{"formula": "potassium hexafluoroarsenate(V)", "sg": "R-3, rhombohedral", "xc": "r²SCAN", "c_V(298 K) [J/g·K]": 0.692}
{"formula": "CsVI3", "sg": "P63/mmc", "xc": "r²SCAN+U+rVV10 and HSE06", "static dielectric constant": 6.8}
{"formula": "LiLa2VO6", "sg": "P-1, triclinic", "case": "holes", "xc": "HSE06 with spin–orbit coupling", "Seebeck coefficient at 900 K and a carrier concentration of 1e+18 cm⁻³ [μV/K]": 819, "Seebeck coefficient at 900 K and a carrier concentration of 1e+19 cm⁻³ [μV/K]": 620, "Seebeck coefficient at 900 K and a carrier concentration of 1e+20 cm⁻³ [μV/K]": 422, "Seebeck coefficient at 900 K and a carrier concentration of 1e+21 cm⁻³ [μV/K]": 223}
{"formula": "Gd2HfO5", "sg": "C2/c, monoclinic", "xc": "r²SCAN", "gadolinium phonon band centre [cm-1]": 139, "hafnium phonon band centre [cm-1]": 157, "oxygen phonon band centre [cm-1]": 401}